DFT results

crystal  case  functional  remark  mean initial-state O 1s core-level shift (CLS) in binding energy vs. the same atoms without the defect [eV]
amorphous oxide with a metal composition of In:Ga:Zn = 1:2:1  14 O atoms (those within 4 Å of the defect) at an O vacancy (charge 0; the missing O was bonded to 1 In and 2 Ga; nearest metals In at 1.6 Å, Ga at 1.7 Å, Ga at 2.1 Å, Ga at 3.5 Å and Ga at 3.7 Å)  r2SCAN  not checked against measurements; a learned potential made the glass  -0.17
amorphous oxide with a metal composition of In:Ga:Zn = 4:2:3  12 O atoms (those within 4 Å of the defect) at an O vacancy (charge 0; the missing O was bonded to 2 In and 2 Ga; nearest metals Ga at 1.5 Å, Ga at 1.9 Å, In at 2.4 Å, In at 2.5 Å and Zn at 3.5 Å)  r2SCAN  not checked against measurements; a learned potential made the glass; it may ionize in a larger cell  0.04
amorphous oxide with a metal composition of In:Ga:Zn = 1:3:6  20 O atoms (those within 4 Å of the defect) at an O vacancy holding one H (charge -1; as H on metal; the missing O was bonded to 2 Ga and 2 Zn; nearest metals Ga at 1.3 Å, Zn at 1.8 Å, Zn at 2.0 Å, Zn at 3.1 Å and Ga at 3.6 Å)  r2SCAN  not checked against measurements; a learned potential made the glass; metals trap two of the electrons, and in HSE06 such forms are almost never as stable as charge +1; includes a lasting rearrangement of the glass; without the cell's charged background, about 0.2 eV higher per unit of positive charge  -0.07
amorphous InGaZnO4 (cooled at 270 K/ps)  12 non-hydroxyl O atoms (those within 4 Å of the defect) at interstitial H (charge +1; as a hydroxyl; nearest metals Zn at 2.3 Å, In at 2.6 Å, Ga at 2.6 Å, Zn at 2.7 Å and In at 3.0 Å)  r2SCAN  not checked against measurements; a learned potential made the glass; without the cell's charged background, about 0.2 eV higher per unit of positive charge  -0.02